Simulation summary

At the HSE06 hybrid DFT level, ordered Cd₀.₆₂₅Zn₀.₃₇₅S₀.₃₇₅Se₀.₆₂₅ [P3m1, trigonal] shows a calculated widest gap near the Fermi level of 1.536 eV and a calculated gap between filled and empty levels of 1.536 eV. According to DFT (PBEsol), La4ZnAl2 [R-3m] has a lowest optical phonon at the zone centre (negative if imaginary) of 54.53 cm⁻¹. According to vdW-DF3-opt2, a (110)-oriented Ir2 Sc3 Sn1 surface [P4/mmm, tetragonal] (8.8 Å film) (remark: doubtful: it includes the strain energy of another functional's geometry) has a surface energy of 1.5 J/m2. According to DFT-LDA, a (101̄0)-oriented V2 W1 surface [P3̄m1, trigonal] (3.7 Å film) (remark: doubtful: it includes the strain energy of another functional's geometry) has a surface energy of 3.1 J/m2. At the MEAM (force field) level, Al5 Ni2 Ti1 [I4/mmm, tetragonal] (remark: doubtful: it relaxed to a cell whose proportions differ from the given one's by over 8%; without LO-TO splitting) shows a top optical phonon of 406 cm-1. At the r2SCAN meta-GGA level, a neutral C interstitial in Fe3 Ga1 Si2 [P6/mmm, hexagonal] (36-atom cell) (remark: doubtful) shows a net spin moment of the cell of 31.76 μB. At the HSE06 hybrid DFT level, Ca1 Cu2 Zr1 [P4/mmm, tetragonal] shows a density of states within about 0.4 eV of the Fermi level of 0.686 states/eV per atom. At the HSE06 hybrid DFT level, a neutral Ru-on-Se antisite (site 1 of 4) in Ru1 Se8 Ta3 [Cm, monoclinic] (24-atom cell, from the pure elements) (remark: doubtful: it includes the strain energy of another functional's geometry) shows a defect formation energy of 4.2 eV. According to DFT-LDA, a (112̄0)-oriented N1 Sc2 Sn1 surface [P6₃/mmc, hexagonal] (6.5 Å film) has a work function of 3.3 eV. According to r²SCAN+SOC, a (112̄0)-oriented ordered W₀.₅Mo₀.₅AlN₂ surface [P3m1, trigonal] (6.0 Å film) (remark: doubtful: it includes the strain energy of another functional's geometry) has a surface energy of 1.7 J/m2. According to r²SCAN+D3(BJ), the (11-20) surface of SrAlSiH [P3m1] (8.4 Å film) has an ionization energy of 4.2 eV. At the r2SCAN meta-GGA level, a neutral Mg vacancy in MgY2N [P63/mmc] (32-atom cell, from the pure elements) shows a defect formation energy of 1.4 eV. According to r²SCAN+rVV10, a two-dimensional crystal of Hf2 Se6 Ti1 [P3̄1m, trigonal] (1 layer) (remark: doubtful: it includes the strain energy of another functional's geometry) has an energy of formation of -1.4 eV/atom. At the MACE-MPA-0 (machine-learned potential) level, the neutral Co vacancy (next to 12 Co) in Co7 Nb1 [Fm3̄m, cubic] (32-atom cell, Nb-rich) shows a defect formation energy of 2.4 eV. At the MACE-MPA-0 (machine-learned potential) level, Zr2PtGa2 [P4/mbm] (remark: without LO-TO splitting) shows a top optical phonon of 234 cm-1. At the r2SCAN meta-GGA level, a (110)-oriented Cu3 Sb1 Te4 surface [Pmn2₁, orthorhombic] (11.1 Å film) shows a density of states within about 0.2 eV of the Fermi level of 0.543 states/eV per atom. According to N12, vanadium-site Nb in B2 V2 Zr1 [I4/mmm, tetragonal] (1 in 10) has a density of states within about 0.4 eV of the Fermi level of 0.523 states/eV per atom. According to r2SCAN meta-GGA, In1 O3 Ta1 [C2/m, monoclinic] (remark: without LO-TO splitting) has a top optical phonon of 924 cm-1. At the r2SCAN meta-GGA level, the neutral Ti vacancy in Al3 Co3 Ti1 W1 [P4̄m2, tetragonal] (32-atom cell, from the pure elements) shows a defect formation energy of 2.6 eV. According to r2SCAN meta-GGA, Al-site Ta in CaTi2O4-type MgAl₂O₄ (1 in 12) has a net spin moment of the cell of 2 μB. According to DFT-LDA, a (110)-oriented In4 Pd1 Y5 surface [P4/mmm, tetragonal] (9.9 Å film) has a calculated band gap of 0.0 eV. At the PBEsol+DMFT level, O-site Br in O1-NiO₂ [P3̄m1, trigonal] (8.33% Br) shows a largest lasting moment of a d shell in the paramagnet of 0.295 μB and a largest instantaneous moment of a d shell of 1.237 μB. According to HSE06 hybrid DFT, a neutral Y-on-Sc antisite (8-fold site) in YSc4Ir5 [P4/mmm] (40-atom cell, from the pure elements) (remark: doubtful: it includes the strain energy of another functional's geometry) has a defect formation energy of 0.9 eV. At the r²SCAN+D3(BJ) level, Nb1 S2 [P6̄m2, hexagonal] shows a density of states within about 0.4 eV of the Fermi level of 0.702 states/eV per atom. According to DFT (PBEsol), Mg-site Ir in ilmenite-type MgSiO₃ (1 in 14) (remark: doubtful: differences from other cells or methods may come from unequal k-meshes, smearings or other settings) has a largest spin moment on one atom of 0.648 μB. According to r2SCAN meta-GGA, a (010)-oriented Fe1 Ga3 Mg2 surface [Cmcm, orthorhombic] (8.5 Å film) (remark: doubtful) has a spin polarisation near the Fermi level of -15.35 %. At the HSE06 hybrid DFT level, a (110)-oriented surface of stishovite (SiO₂) (8.9 Å film) shows a surface energy of 1.4 J/m2. Measurements on SiO2 (phase not stated) find a mean surface energy of 0.307 J/m² (silica). At the r²SCAN+rVV10 level, a neutral Cu vacancy in CuInHf2O6 [R3] (70-atom cell, from the pure elements) shows a defect formation energy of -0.4 eV. At the PET-OMAD-S (machine-learned potential) level, a (110)-oriented Au1 Mg2 Rh1 surface [Fm3̄m, cubic] (8.9 Å film) shows a surface energy of 1.1 J/m2. According to PET-OMat-S (machine-learned potential), Te-site Se in Ag3 Si1 Te4 [I4̄2m, tetragonal] (1 in 16) has a substitution energy of -0.2 eV. At the PBEsol+DMFT level, a (010)-oriented Hf1 O8 Ru1 W2 surface [Cmm2, orthorhombic] (10.3 Å film) shows a largest lasting moment of a d shell in the paramagnet of 0.125 μB and a largest instantaneous moment of a d shell of 1.277 μB. According to HSE06 hybrid DFT, H2 Lu1 O2 Sc1 Se2 [Pm, monoclinic] has an energy of mixing from LuHOSe and ScHOSe in the P21/m structure of 7.331 meV/atom.